First-principles data

r²SCAN run on Mg2FeGa3 [Cmcm], (1 1 0) face, 9.0 Å thin film finished: mean distance to the nearest neighbour = 2.627 Å, distance between the film's outermost nuclei = 8.012 Å, shortest distance between two atoms = 2.469 Å
r²SCAN run on MgTi4InN2 [P-6m2], (11-20) face, 6.1 Å thin film finished: mean distance to the nearest neighbour = 2.220 Å, distance between the film's outermost nuclei = 4.707 Å, shortest distance between two atoms = 1.921 Å
r²SCAN run on BaMg2Ag4Zn [R-3m], (11-20) surface, 4.6 Å film finished: mean distance to the nearest neighbour = 2.775 Å, distance between the film's outermost nuclei = 2.550 Å, shortest distance between two atoms = 2.596 Å
r²SCAN run on HfPtGe [Pnma], (0 0 1) face, 15.3 Å thin film finished: mean distance to the nearest neighbour = 2.603 Å, distance between the film's outermost nuclei = 13.98 Å, shortest distance between two atoms = 2.499 Å
r²SCAN run on Sc2CoIn [P4/mmm], (1 1 0) face, 4.5 Å thin film finished: mean distance to the nearest neighbour = 2.692 Å, distance between the film's outermost nuclei = 2.404 Å, shortest distance between two atoms = 2.556 Å
r²SCAN run on TlAuI6 [C2/m], (0 1 0) face, 11.2 Å thin film finished: mean distance to the nearest neighbour = 2.826 Å, distance between the film's outermost nuclei = 9.519 Å, shortest distance between two atoms = 2.568 Å
GGA-PBEsol run on elemental manganese (Mn) [R-3m], (0001) face, 9.9 Å thin film finished: mean distance to the nearest neighbour = 2.368 Å, distance between the film's outermost nuclei = 7.779 Å, shortest distance between two atoms = 2.346 Å
r²SCAN run on BaPdAlSi2 [I-4m2], (1 0 0) face, 4.3 Å thin film finished: mean distance to the nearest neighbour = 2.621 Å, distance between the film's outermost nuclei = 2.963 Å, shortest distance between two atoms = 2.390 Å
r²SCAN run on CoNi2Cu2Al5 [P4mm], (1 1 0) face, 4.1 Å thin film finished: mean distance to the nearest neighbour = 2.472 Å, distance between the film's outermost nuclei = 2.215 Å, shortest distance between two atoms = 2.427 Å
HSE run on SrW2O6 [C2/m], (010) surface, 4.4 Å film finished: mean distance to the nearest neighbour = 1.877 Å, distance between the film's outermost nuclei = 3.841 Å, shortest distance between two atoms = 1.759 Å
r²SCAN run on V4Cr2Mn3 [P-3m1], (11-20) face, 8.0 Å thin film finished: mean distance to the nearest neighbour = 2.377 Å, distance between the film's outermost nuclei = 6.041 Å, shortest distance between two atoms = 2.316 Å
GGA-PBEsol run on VHf3NbC5, thin film exposing the (010) face, about 9 Å thick, orientation given in the ordered crystal's axes, with tungsten in place of the outermost niobium finished: mean distance to the nearest neighbour = 2.156 Å, height between the outermost atoms = 6.880 Å, distance from a replaced site to the nearest atom of the rest of the film = 1.995 Å